Simulation summary

[BEEF-vdW] V3IrN (Pm-3m): volume = 12.1 Å3/atom